First-principles data

crystal, system, functional, remark, ¹⁷O NMR quadrupolar coupling parameter C_Q [MHz]
amorphous Ga-Zn oxide (Ga:Zn = 5:1), "O atom (bonded to 3 Ga at 1.86 to 1.97 Å), defect-free, quenched sample 1", LAK on r2SCAN geometries, such values missed their lab check; a learned potential made the glass, 5.22